DFT results

* BiZn7O3F13 in P21/m: G₀W₀@r2SCAN computed G₀W₀ quasiparticle band gap 2.82 eV